Calculated properties

gallium(III) nitride, Au in an interstitial position, charge state +2, total spin 1/2, point group approx. Cs / HSE / total gold spin population 0.10 electrons / total gallium spin population -0.01 electrons / total nitrogen spin population 0.91 electrons